{"formula": "Ca₂O₈Ti₃", "sg": "No. 12", "xc": "DFT (r2SCAN)", "ρ [g cm⁻³]": 3.65, "formation energy with respect to competing phases [meV/atom]": 9, "cohesive energy Ec [eV/atom]": 6.56}